Crystal, Symmetry, Method, Result
LaPtAgSn2, "P4/nmm, tetragonal", DFT (r2SCAN), nearest neighbours (Pt–Sn) 2.62 Å; nearest neighbours (Ag–Sn) 2.79 Å; nearest neighbours (La–Sn) 3.49 Å
L12-ordered Pt3Cu, -, DFT (r2SCAN), nearest neighbours (Pt–Cu) 2.73 Å; nearest neighbours (Pt–Pt) 2.73 Å